DFT results

Compound; Symmetry; Case; Method; Remark; Result
K2Cd3Ga3; R3m; -; PBE+D3; -; electronic density of states near the Fermi level (within about 0.2 eV) 0.374 states/eV per atom
Cu3 Mn1; P4/mmm; -; r2SCAN meta-GGA; not the ground state; "electronic density of states near the Fermi level (within about 0.2 eV) 0.333 states/eV per atom; mean Fermi velocity ⟨vF⟩ 7.789 10⁵ m/s; spin polarization near the Fermi level -15.17 %; largest local magnetic moment (spin contribution) 3.840 Bohr magnetons"
L12 ScPt3; Pm-3m; -; GGA-PBEsol; -; "electronic density of states near the Fermi level (within about 0.2 eV) 0.673 states/eV per atom; mean Fermi velocity ⟨vF⟩ 3.918 10⁵ m/s; unscreened plasma energy averaged over polarisation directions 4.886 eV; orientation-averaged ρλ product 10.14 10⁻¹⁶ Ω m²"
C1 Nb1 Si1 W1; Pmm2; -; DFT-LDA; -; "electronic density of states near the Fermi level (within about 0.2 eV) 0.436 states/eV per atom; mean Fermi velocity ⟨vF⟩ 4.122 10⁵ m/s"
PbSnBi2; P-6m2; -; rSCAN; doubtful; electronic density of states near the Fermi level (within about 0.2 eV) 0.319 states/eV per atom
C2 Ge1 Sn3; P3m1; -; RPBE; -; electronic density of states near the Fermi level (within about 0.2 eV) 0.219 states/eV per atom
Fe3SO6; R3; at 15 GPa; GGA-PBEsol; -; "electronic density of states near the Fermi level (within about 0.2 eV) 0.836 states/eV per atom; spin polarization near the Fermi level -36.16 %; largest local magnetic moment (spin contribution) 3.401 Bohr magnetons"
F6 I1 K2 Pb1; Fm-3m; -; GGA-PBEsol; -; electronic density of states near the Fermi level (within about 0.2 eV) 0.769 states/eV per atom